Computed values

crystal; space group; method; result
Au1 Fe2 Pd9; No. 123; r2SCAN; "electric field gradient Vzz at Au 3.18 ×10²¹ V/m²; Au-site field-gradient asymmetry parameter 0.00; Au quadrupolar coupling magnitude 42.1 MHz; highest nuclear quadrupole resonance frequency of gold 21.0 MHz"
Ag3 La4 Pt1; No. 25; r2SCAN; "electric field gradient Vzz at Pt -17.3 ×10²¹ V/m²; Pt-site field-gradient asymmetry parameter 0.08"
C6H10Br2HgN2S4; No. 2; r²SCAN+rVV10; "electric field gradient Vzz at Hg -17.1 ×10²¹ V/m²; Hg-site field-gradient asymmetry parameter 0.34; Hg quadrupolar coupling magnitude 160 MHz; highest nuclear quadrupole resonance frequency of mercury 81.4 MHz"
SrIrZn2; R3m; r2SCAN; "electric field gradient Vzz at Ir 18.5 ×10²¹ V/m²; Ir-site field-gradient asymmetry parameter 0.00"
Al1 Ni1 Pd1 Pt1; No. 119; r2SCAN; "electric field gradient Vzz at Ni -3.86 ×10²¹ V/m²; Ni-site field-gradient asymmetry parameter 0.02; Ni quadrupolar coupling magnitude 15.1 MHz; highest nuclear quadrupole resonance frequency of nickel 7.57 MHz; Pd-site field-gradient asymmetry parameter 0.37"
Au1 Fr1 Tl2; No. 63; r2SCAN; "electric field gradient Vzz at Au 14.6 ×10²¹ V/m²; Au-site field-gradient asymmetry parameter 0.68; Au quadrupolar coupling magnitude 193 MHz; highest nuclear quadrupole resonance frequency of gold 104 MHz"
As2 Au3 Cs3; No. 166; r²SCAN+rVV10; "electric field gradient Vzz at Au -51.6 ×10²¹ V/m²; Au-site field-gradient asymmetry parameter 0.12; Au quadrupolar coupling magnitude 682 MHz; highest nuclear quadrupole resonance frequency of gold 342 MHz"
Co2 Ir1 Pt2 Rh2; No. 12; r2SCAN; "electric field gradient Vzz at Ir 4.60 ×10²¹ V/m²; Ir-site field-gradient asymmetry parameter 0.05; Ir quadrupolar coupling magnitude 90.8 MHz; highest nuclear quadrupole resonance frequency of iridium 45.4 MHz; electric field gradient Vzz at Pt 3.35 ×10²¹ V/m²; Pt-site field-gradient asymmetry parameter 0.45"
Au1 Rh1 Ti1 Zn1; No. 99; r2SCAN; electric field gradient Vzz at Rh -1.07 ×10²¹ V/m²
Au1 Cr2 Pd9; No. 123; r2SCAN; "electric field gradient Vzz at Au 2.30 ×10²¹ V/m²; Au-site field-gradient asymmetry parameter 0.00"
Sc3AuZn8; R3m; r2SCAN; "electric field gradient Vzz at Au -0.41 ×10²¹ V/m²; Au-site field-gradient asymmetry parameter 0.00; Au quadrupolar coupling magnitude 5.43 MHz; highest nuclear quadrupole resonance frequency of gold 2.71 MHz"
As2 Hg1 Li4; No. 166; r2SCAN; "electric field gradient Vzz at Hg -73.5 ×10²¹ V/m²; Hg-site field-gradient asymmetry parameter 0.00; Hg quadrupolar coupling magnitude 688 MHz; highest nuclear quadrupole resonance frequency of mercury 344 MHz"
In1 Ir2 Te3; No. 164; r²SCAN+rVV10; "electric field gradient Vzz at In -0.06 ×10²¹ V/m²; In quadrupolar coupling magnitude 1.03 MHz; highest nuclear quadrupole resonance frequency of indium 0.172 MHz"
Al1 Ba2 Ca1; No. 44; r2SCAN; "electric field gradient Vzz at Ca 2.58 ×10²¹ V/m²; Ca-site field-gradient asymmetry parameter 0.08; Ca quadrupolar coupling magnitude 2.55 MHz; highest nuclear quadrupole resonance frequency of calcium 0.546 MHz; electric field gradient Vzz at Al 1.21 ×10²¹ V/m²; Al-site field-gradient asymmetry parameter 0.04"
Au2 Ba6 N1 S1; No. 14; r²SCAN+rVV10; "electric field gradient Vzz at Au -15.7 ×10²¹ V/m²; Au-site field-gradient asymmetry parameter 0.97; Au quadrupolar coupling magnitude 208 MHz; highest nuclear quadrupole resonance frequency of gold 119 MHz"
Au1 Ge3 Te4 Y8; No. 166; r²SCAN+rVV10; "electric field gradient Vzz at Au -11.4 ×10²¹ V/m²; Au-site field-gradient asymmetry parameter 0.00; Au quadrupolar coupling magnitude 151 MHz; highest nuclear quadrupole resonance frequency of gold 75.4 MHz"
Ba8 Bi1 Sn2; No. 12; r2SCAN; "electric field gradient Vzz at Sn 5.74 ×10²¹ V/m²; Sn-site field-gradient asymmetry parameter 0.14; electric field gradient Vzz at Bi 20.1 ×10²¹ V/m²; Bi-site field-gradient asymmetry parameter 0.91; Bi quadrupolar coupling magnitude 205 MHz; highest nuclear quadrupole resonance frequency of bismuth 31.7 MHz"
Ir1 Zn8; No. 139; r2SCAN; "electric field gradient Vzz at Ir 5.24 ×10²¹ V/m²; Ir-site field-gradient asymmetry parameter 0.00; Ir quadrupolar coupling magnitude 103 MHz; highest nuclear quadrupole resonance frequency of iridium 51.7 MHz"
Ge2 Ir1 Sc2; No. 127; r2SCAN; "electric field gradient Vzz at Ir -1.10 ×10²¹ V/m²; Ir-site field-gradient asymmetry parameter 0.00"
K1 Mn1 O6 Os1; No. 149; r2SCAN; "electric field gradient Vzz at Os -29.0 ×10²¹ V/m²; Os-site field-gradient asymmetry parameter 0.26; Os quadrupolar coupling magnitude 603 MHz; highest nuclear quadrupole resonance frequency of osmium 305 MHz"
Ba1 Ca1 O6 Os1; No. 149; r2SCAN; "electric field gradient Vzz at Os -1.35 ×10²¹ V/m²; Os-site field-gradient asymmetry parameter 0.00; Os quadrupolar coupling magnitude 28.0 MHz; highest nuclear quadrupole resonance frequency of osmium 14.0 MHz"
Co1 Ir1 O6 Zn1; No. 163; r²SCAN+U; electric field gradient Vzz at Co -0.44 ×10²¹ V/m²
ordered Hf0.5Ti0.5Ir; No. 63; r2SCAN; "electric field gradient Vzz at Hf -4.39 ×10²¹ V/m²; Hf-site field-gradient asymmetry parameter 0.78; Hf quadrupolar coupling magnitude 358 MHz; highest nuclear quadrupole resonance frequency of hafnium 71.7 MHz"
Ca2MnIr3; R-3m; r2SCAN; "electric field gradient Vzz at Ir -24.3 ×10²¹ V/m²; Ir-site field-gradient asymmetry parameter 0.47; Ir quadrupolar coupling magnitude 480 MHz; highest nuclear quadrupole resonance frequency of iridium 249 MHz"